DFT results

With HLE17, we obtain for the (0 1 0) Ag2SnSe3 surface (Imm2) (18.9 Å film) an electron affinity (EA) of 6.35 eV.